DFT results

Au [Fm-3m, No. 225], free-standing 1.19 nm thick (111) film, slab of 5 atomic layers, ordered F adlayer (6.8 atoms/nm²) on the top surface | RPBE on rescaled r2SCAN geometries (remark: not checked against measurements) | adsorption energy per F atom (against ½ F2, negative if bound, without zero-point energy): -1.42 eV
CoSi [P2₁3, No. 198], free-standing 0.76 nm thick (111) film, asymmetric 12-layer slab, Co-terminated top cut 0.71 Å above the underlying Si layer, ordered F adlayer of 3 atoms nm⁻² on top | DFT-r2SCAN (remark: not checked against measurements; magnetic here, unlike the bulk, perhaps spuriously) | adsorption energy per F atom (against ½ F2, negative if bound, without zero-point energy): -3.93 eV